{"compound": "rhombohedral F6 Sn1 Sr1", "space_group": "R-3", "system": "neutral antisite Sn on the Sr sublattice (SnSr), 32-atom supercell", "method": "r2SCAN+rVV10", "calculated widest gap near the Fermi level [eV]": 4.456, "calculated gap between filled and empty levels [eV]": 4.456}
{"compound": "Cd4S3Te", "space_group": "Cm", "system": "(010) surface, 10.6 Å film", "method": "DFT-HSE06", "electron affinity [eV]": 3.89}
{"compound": "triclinic P2 Si1 Zr1", "space_group": "P1", "system": "Te replacing P (TeP) (next to 1 Si), 1/14 substitution", "method": "DFT-PBEsol", "substitution energy [eV]": 1.68}
{"compound": "rock-salt ScN", "space_group": "Fm-3m", "system": "Ru substituting for Sc, 1 in 16", "measured": "undoped ScN (Fm-3m): band gap 0.9 eV", "method": "r2SCAN+D3(BJ)", "calculated widest gap near the Fermi level [eV]": 0.781, "calculated gap between filled and empty levels [eV]": 0.000}
{"compound": "tetragonal Mo3 Nb2", "space_group": "P4/mmm", "system": "neutral missing Mo atom (VMo) (site 2 of 4), 40-atom supercell", "method": "r2SCAN+rVV10", "density of states within about 0.4 eV of the Fermi level [states/eV per atom]": 0.653}
{"compound": "orthorhombic As1 Te3 Y4", "space_group": "Cmmm", "method": "DFT-HSE06", "density of states within about 0.4 eV of the Fermi level [states/eV per atom]": 0.376}
{"compound": "hexagonal B1 La1 Ni3 Pd1", "space_group": "P6/mmm", "system": "neutral missing La atom (VLa) (18-fold site), 36-atom supercell, elemental reference states", "method": "PET-MAD-S 1.6 (machine-learned potential)", "defect formation energy [eV]": 2.96}
{"compound": "Zr5Ti4Ir4", "space_group": "I4/m", "system": "(101) surface, 11.9 Å film", "method": "DFT-PBEsol", "density of states within about 0.2 eV of the Fermi level [states/eV per atom]": 1.169}
{"compound": "rhombohedral C7 Ta5 Ti2", "space_group": "R-3m", "method": "BEEF-vdW", "density of states within about 0.4 eV of the Fermi level [states/eV per atom]": 0.305}
{"compound": "orthorhombic Al5 Au5 Sr2", "space_group": "Pmmm", "system": "Ga replacing Al (GaAl) (next to 3 Al and 5 Au), 1/10 substitution", "method": "r2SCAN-L", "remark": "doubtful: it includes the strain energy of another functional's geometry", "substitution energy [eV]": 0.22}
{"compound": "PbAt2", "space_group": "R-3m", "system": "sheet, 2 layers", "method": "HLE17", "electron affinity [eV]": 4.57}
{"compound": "IrCo3Ni2", "space_group": "P3m1", "method": "PET-OMat-S (machine-learned potential)", "volume [Å³/atom]": 11.7}
{"compound": "Zr3VO", "space_group": "Cmcm", "method": "DFT-PBEsol", "energy of formation [eV/atom]": -1.06}
{"compound": "trigonal C6 Ta3 Ti1 V2", "space_group": "P3m1", "system": "Si replacing C (Si_C) (site 2 of 6), 1/24 substitution", "method": "DFT-PBEsol", "density of states within about 0.4 eV of the Fermi level [states/eV per atom]": 0.390}
{"compound": "trigonal Nb1 S1", "space_group": "P3m1", "system": "Gd replacing Nb (GdNb), 1/18 substitution", "method": "DFT-HSE06", "substitution energy [eV]": -0.96}
{"compound": "orthorhombic Pb5 S3 Se3 Sn1", "space_group": "Pmm2", "system": "P replacing S (PS) (site 1 of 3), 1/12 substitution", "method": "SevenNet-l3i5 (machine-learned potential)", "substitution energy [eV]": 1.13}
{"compound": "monoclinic Al2 O3", "space_group": "C2/c", "system": "(010) slab, film thickness 5.7 Å", "measured": "Al2 O3 (amorphous): electron affinity 3 eV", "method": "DFT (LDA)", "electron affinity [eV]": 3.77}
{"compound": "tetragonal perovskite SrRuO3", "space_group": "I4/mcm", "system": "Sc replacing Ru (ScRu), 1/8 substitution", "method": "HISS", "net spin moment of the cell [μB]": 15, "largest spin moment on one atom [μB]": 1.720}
{"compound": "cubic Ca1 F6 Tc1", "space_group": "Fm-3m", "system": "(001) slab, film thickness 8.3 Å", "method": "DFT-r2SCAN", "density of states within about 0.2 eV of the Fermi level [states/eV per atom]": 1.908}
{"compound": "tetragonal Cu1 In2 Pd9", "space_group": "P4/mmm", "system": "neutral missing In atom (VIn), 24-atom supercell", "method": "DFT-HSE06", "density of states within about 0.4 eV of the Fermi level [states/eV per atom]": 0.670}
{"compound": "tetragonal ordered SrMg0.5Zn0.5", "space_group": "P4/mmm", "system": "(110) slab, film thickness 5.5 Å", "method": "DFT-PBEsol", "work function [eV]": 2.68}
{"compound": "orthorhombic Ca3 Mg1 O3 S1", "space_group": "Amm2", "method": "MACE-MPA-0 (machine-learned potential)", "volume [Å³/atom]": 15.2}
{"compound": "cubic Cr1 Rh3", "space_group": "Pm-3m", "system": "Ru replacing Rh (RuRh), 1/24 substitution", "method": "PET-OMat-S (machine-learned potential)", "substitution energy [eV]": 0.31}
{"compound": "monoclinic K2 Pb1 Se4 Sn2", "space_group": "C2/m", "system": "(010) slab, film thickness 6.2 Å", "method": "r2SCAN+rVV10", "ionization energy [eV]": 4.57}